Simulation summary

| Formula | Space group | System | Theory | Remark | Result |
|---|---|---|---|---|---|
| amorphous InGaZnO4 | - | O atom (bonded to 2 In and 1 Ga; to 3 In and 1 Ga without the defect; 1.75 Å from the defect) at an O vacancy (charge +2; the missing O was bonded to 3 In; nearest metals In at 2.1 Å, In at 2.2 Å, In at 2.4 Å, Ga at 3.2 Å and In at 3.3 Å) | r²SCAN | not checked against measurements; a learned potential made the glass; without the cell's charged background, about 0.2 eV higher per unit of positive charge; with the core hole its sign may differ | ΔEB(O 1s, initial state) with respect to the pristine-film O average 0.20 eV; ΔEB(O 1s, initial state) with respect to the same site in the defect-free cell 0.13 eV |
| Si–O bond cleavage in SiF3-OHf(OH)3 (hafnium silicate cluster model) by HF with H3O⁺ in aqueous solution | - | 3 further explicit waters, etchant at 1 mol/L, its parts already together, associative path | B3LYP-D4/C-PCM | this method missed its lab check; the metal has fewer neighbors than in many solids, so may react far more easily than its film; the metal may hold too few waters; forms with a further bridge, which can be much lower, were left out | G(top) − G(bottom) at 25 °C for the two points that set the ωB97M-V barrier 39.3 kJ mol⁻¹ |
| oxygen interstitial close to the amorphous Al2O3/amorphous In3GaZn2O8 interface | - | 2.9 Å into the amorphous Al2O3 from interface 2, bonded to 2 Al + 1 In at charge +2, bonded to 2 Al + 1 Zn at charge -2 | HISS | one site in one model; a metastable level in HSE06; the defect moves or rebonds away from this site; its depth differs with its charge; the same calculation in HSE06 missed its lab check | (0/-1) charge transition level above the VBM of amorphous In3GaZn2O8 2.56 eV |
| stack of α-In2Se3-type In2S3 (fourfold side down), α-In2Se3-type In2S3 (fourfold side up) and α-In2Se3-type In2S3 (fourfold side up) (bottom to top) in AbBcA BaCcB CbAaC stacking | - | sites lettered from the bottom, anions in capitals | rev-vdW-DF2 | not checked against measurements; rough, as the gap is nearly or fully closed; this method probably binds layers somewhat too strongly | Eb per interface 16.52 meV Å⁻² |
| TaN(100) (cubic, clean, distorted) | - | O atom (bonded to C and Si, and to Ta of the surface) of intact adsorbed SiMe3(OMe), coverage 0.65 per nm² | PBEsol ΔSCF on r2SCAN+rVV10 geometries | not checked against measurements; the thin slab distorts; the surface is metastable, as it has a lower form; the slab is probably too thin, so it may be 0.4 eV off; at best metastable, as a reacted form is lower; the hole is probably overscreened in this small cell | core-level O 1s binding-energy shift (relative to O bonded to C and Si in gaseous SiMe3(OMe), after adding the adsorbate-free surface's work function) -0.13 eV |
| a-In-Zn-O (cation ratio In:Zn = 2:1) | - | In atom (with a share of the trapped electrons; neighbours O at 2.15, 2.17, 2.19 and 2.33 Å; nearest metal In at 2.78 Å; 1.99 Å from the defect) at an O vacancy holding one H (charge -1; as H on metal; the missing O was bonded to 2 In and 1 Zn; nearest metals In at 1.4 Å, In at 2.0 Å, Zn at 3.1 Å, Zn at 3.2 Å and In at 3.7 Å) | r2SCAN ΔSCF | not checked against measurements; a learned potential made the glass; metals trap two of the electrons, and in HSE06 such forms are almost never as stable as charge +1; includes a lasting rearrangement of the glass; without the cell's charged background, about 0.2 eV higher per unit of positive charge | In 3d XPS binding energy shift vs. the mean over In atoms in the defect-free film -0.11 eV |
| 4H-silicon carbide | - | B_C-Sc_Si complex, 4H polytype, charge -1, spin 1/2, on the hexagonal site of C and the quasi-cubic site of Si, about Cs symmetry, nucleus: Si with 4 C at 1.88 to 1.89 Å, 3.28 Å from the atom with the most spin | HSE06 | the isotropic part lacks core polarization | smallest-magnitude principal value of the ²⁹Si hyperfine tensor -13.1 MHz; ²⁹Si principal hyperfine coupling constant (intermediate in magnitude) -13.4 MHz; ²⁹Si principal hyperfine coupling constant of largest magnitude -15.6 MHz |
| monoclinic hafnium oxide | P21/c | Nb_Hf-V_O complex, charge 0, spin 1/2, on the O site with 4 Hf at a mean 2.20 Å, about C1 symmetry, nucleus: Hf with 6 O at 2.06 to 2.19 Å, 3.35 Å from the atom with the most spin | HSE06 | hardly checked against measurements for such a metal; the isotropic part lacks core polarization | ¹⁷⁷Hf A-tensor eigenvalue of smallest magnitude -19.9 MHz; hafnium-177 hyperfine interaction tensor eigenvalue with the middle absolute value -21.8 MHz; principal component of A(¹⁷⁷Hf) with the largest absolute value -25.4 MHz |
| fourth transition state in the aqueous cleavage of the Si-O bond of SiF3-OGa(OH)2(H2O) (a cluster model of a silicate of Ga) by HF with H3O⁺ | - | 3 further explicit waters, etchant at 1 mol/L, its parts already together, associative path; at this point: Si-O breaks | B3LYP-D4/C-PCM | - | Si–O_LG distance (LG: leaving group) 2.876 Å; absolute value of the imaginary frequency 80 cm⁻¹ |
| HfSiO4 | I41/amd | B on Si's site next to P on Si's site, charge 0, Cs symmetry, local vibrational mode: the 4th highest of 6, in a phonon gap | r²SCAN | its lab check passed, but had no case like this | mode frequency (harmonic) 783 cm⁻¹; harmonic LVM frequency for ¹⁰B instead of ¹¹B at the defect B site 809 cm⁻¹ |
| titanium carbide | Fm-3m | Y diffusing by the vacancy mechanism, on Ti's site, paired with a vacancy of Ti, rich limits set by the pure elements or spontaneous vacancies, ignoring other compounds | RPBE on r2SCAN geometries | the same calculation in r2SCAN missed its lab check; an upper bound; a lower path may be missing; diffusion in real samples may be far faster | activation energy of diffusion with equilibrium vacancies, Ti-rich 8.32 eV; activation energy of diffusion with equilibrium vacancies, C-rich 7.82 eV |
| aluminum nitride | - | C_N-Ga_Al complex, charge 0, spin 1/2, about C1 symmetry, nucleus: N with 4 Al at 1.89 to 1.92 Å, 3.01 Å from the atom with the most spin | DD-PBE0 on HSE06 geometries | - | isotropic ¹⁴N hfcc 6.83 MHz; dipolar hyperfine coupling T of ¹⁴N (A∥ = A_iso + 2T) 3.20 MHz; quadrupolar coupling constant CQ for nitrogen-14 0.32 MHz; site spin magnetisation (Voronoi-cell integration) 0.058 electrons |
| gallium interstitial close to the amorphous Al2O3/amorphous InGaZn4O7 interface | - | 0.2 Å into the amorphous Al2O3 from interface 1, bonded to 4 O at charge +3, bonded to 3 O + 2 Zn at charge +1, Fermi level at the VBM of amorphous InGaZn4O7, against α-Ga | HSE06 | one site in one model; includes a wider rearrangement of the stack; the defect moves or rebonds away from this site; not converged with the cell's size; its depth differs with its charge; a hybrid's energy for a metal is a doubtful reference; not checked against measurements | E^f (q = +3) -6.55 eV |
| Cl adatom on Os(0001) | - | - | r2SCAN+rVV10 | not checked against measurements | adatom binding energy relative to the free atom (negative = bound) -3.813 eV |
| a single P adatom on Nb(110) | - | - | transition-state theory on PBEsol with r2SCAN+rVV10's prefactor | the same calculation in r2SCAN+rVV10 missed its lab check on barriers | hop frequency per pathway in the easiest direction at 25 °C 42 s⁻¹; hop frequency per pathway in the easiest direction at 100 °C 6800 s⁻¹; hop frequency per pathway in the easiest direction at 250 °C 2.2e+06 s⁻¹; hop frequency per pathway in the easiest direction at 400 °C 5.5e+07 s⁻¹ |
| ScAl7N8 | Cm | Mn on Sc's site, an ordered alloy, with the pure elements as reservoirs | r2SCAN with HSE06 band edges | not checked against measurements | E_form (EF at midgap) 3.01 eV; stable charge state q at midgap EF 0.00 e |
| bare (010) surface of NiSi (space group Pnma, b < a and b < c) | - | F atom (bonded to Ta; F-Ta 1.86 Å; one of 2 alike) of intact adsorbed TaF5, coverage 0.89 per nm² | r2SCAN on r2SCAN+rVV10 geometries | the thin slab distorts; the surface is metastable, as it has a lower form; partly dissociated, with a bond stretched by over 18%; at best metastable, as a reacted form is lower | net Bader charge of the fluorine atom in the ground state -0.60 e; final-state Bader charge of F, including the core-hole charge 0.04 e; adsorbate Bader electron gain in the core-hole state (overstates charge transfer) 0.75; range (max − min) of F 1s shifts over like atoms in the initial-state approximation 0.27 eV |
| amorphous Ga-Zn oxide (Ga:Zn = 2:1) | - | O atom (bonded to 1 Ga and 2 Zn at 1.82 to 2.10 Å), defect-free, quenched sample 5 | HSE06 on r2SCAN geometries | such values missed their lab check; a learned potential made the glass; the sign means little, as η is near 1 | C_Q(¹⁷O) -5.03 MHz |
| a single Ge adatom on TiN(111), with a full layer of O in the places of the next N | - | - | RPBE | not checked against measurements; an idealized termination | adatom binding energy relative to the free atom (negative = bound) -2.510 eV |
| reaction 5 MoH2Cp2(g) + 6 SiH2I2(g) → Mo5Si3(s) + 10 CpH(g) + 3 SiI4(g) + 6 H2(g) | - | - | r2SCAN+rVV10//rev-vdW-DF2 | this method missed its lab check, putting depositions too far uphill | electronic energy of reaction -1.92 eV; Gibbs free energy change at 200 °C for gaseous reactants and products each at 1 bar -6.96 eV; Gibbs free energy change at 300 °C for gaseous reactants and products each at 1 bar -8.05 eV; Gibbs free energy change at 400 °C for gaseous reactants and products each at 1 bar -9.11 eV |
| symmetric Σ9 (221)[1-10] tilt boundary with Co-for-Ru substitution in RuAl (CsCl prototype) | - | 3.75 solute atoms per nm² | PBEsol + Landauer transport | the same calculation in r2SCAN missed its lab check on pure metals' clean boundaries; the functionals differ widely on the added resistance; what a magnetic solute adds depends strongly on the functional; the functionals differ on the solute's moment; may not be converged | specific resistance of the spin-up channel 2.22 fΩ m²; specific resistance of the spin-down channel 1.69 fΩ m² |
| equiatomic iron-cobalt | Pm-3m | in tension along [111], other stresses relaxed | PBEsol | past the first instability in PBEsol | minimum phonon frequency over q-points commensurate with a small supercell at a tensile strain of 20% (excluding acoustic modes at Γ, imaginary given as negative) -0.90 THz |
| reaction Ru(CH2CHCHCH2)(PhEt)* → Ru(cyclo[C(CHCH3)CHCHCHCHCH])(CH2CHCHCH2)* + H* on Ru(0001) precovered with 0.6 PhEt per nm² | - | 1.59 nm² cell, PhEt: ethylbenzene | harmonic transition-state theory on optB88-vdW//rev-vdW-DF2 | the same calculation in rev-vdW-DF2 missed its lab check on clean surfaces' barriers; a bond is so stretched that an adsorbate may be little more than its pieces; the barrier may be far too high, as the path may not begin at the reactant's lowest pose; may be too fast, as any rise to the separated fragments isn't counted | log10 of the rate constant of the forward reaction in s⁻¹ at 200 °C 5.9; log10 of the rate constant of the forward reaction in s⁻¹ at 300 °C 7.0; log10 of the rate constant of the forward reaction in s⁻¹ at 400 °C 7.8 |
| CuAu-I ordered InGaAs2 | - | Te_As-Zn_Ga complex, an ordered alloy, in its lowest form at each charge | HSE06 | not checked against measurements | formation energy relative to the unstrained crystal at -1.5% hydrostatic volume strain, defect charge 0 75 meV; formation energy relative to the unstrained crystal at +1.5% hydrostatic volume strain, defect charge 0 -73 meV; change in defect formation energy at -2% biaxial strain in the (001) plane for charge state 0 115 meV; change in defect formation energy at +2% biaxial strain in the (001) plane for charge state 0 -120 meV; strain-induced shift in formation energy for the lowest-energy defect orientation, uniaxial stress along tetragonal [100], -1% strain, q = 0 23 meV; strain-induced shift in formation energy for the lowest-energy defect orientation, uniaxial stress along tetragonal [100], +1% strain, q = 0 -35 meV |